DFT results

| compound | system | functional | remark | energy relative to the polar phase [meV per 8-atom cell] |
|---|---|---|---|---|
| ML TiOCl₂ (structure type: NbOI₂) | in a form with the cell's two metals shifted opposite ways, on its own relaxed lattice | LDA | not checked against measurements | 3.41 |
| monolayer NbOClI of NbOI₂ type, Cl-top and I-bottom | in a form with the cell's two metals shifted opposite ways, on the polar form's lattice | r²SCAN | not checked against measurements | 5.4 |